Crystal, Case, Method, Remark, ¹⁷O quadrupole coupling constant (C_Q) [MHz], Quadrupole asymmetry parameter η
amorphous phase of InGaZnO4 (3 K/ps quench), "O atom (bonded to 2 In, 1 Ga and 1 Zn at 1.83 to 2.26 Å), melt-quench model no. 2, without defects", DFT-r2SCAN, such values missed their lab check; a learned potential made the glass, 3.89, 0.70